Computed values

1. spinel CdS₄Tm₂: r2SCAN+D4 formation energy -1.98 eV/atom
2. scheelite-type hafnium germanate: G0W0 with the Bethe-Salpeter equation (from r2SCAN) energy of the lowest direct exciton by G0W0 and the Bethe-Salpeter equation 6.45 eV, computed binding energy of the exciton that the optical gap counts 0.59 eV